Simulation summary

## 4H-SiC (P63mc) with Te on 2.78% of the C sites (1.3×10²¹ cm⁻³), periodic array of neutral dopants, site beside 4 Si (hexagonal), at the undoped r2SCAN lattice, site symmetry m
r2SCAN results
remark: not checked against measurements; another form is close in energy, and other methods may prefer it
average Te nearest-neighbor distance: 2.369 Å
minimum nearest-neighbour distance of Te: 2.333 Å
longest first-neighbour distance around the tellurium atom: 2.462 Å
shift of Te away from its nominal lattice site: 0.15 Å
average bond length of the replaced host atom before doping: 1.886 Å
average relative lattice constant change expected on relaxing the supercell: 0.981 %

## Si$_{3}$Ge:Te (P-4m2, 4.17% of Si sites, [Te] = 1.5×10²¹ cm⁻³), ordered alloy, periodic array of neutral dopants, site beside 2 Si and 2 Ge, at the undoped r2SCAN lattice, site symmetry mm2
r2SCAN results
remark: not checked against measurements; another form is close in energy, and other methods may prefer it
average Te nearest-neighbor distance: 2.688 Å
minimum nearest-neighbour distance of Te: 2.649 Å
longest first-neighbour distance around the tellurium atom: 2.727 Å
shift of Te away from its nominal lattice site: 0.01 Å
average bond length of the replaced host atom before doping: 2.379 Å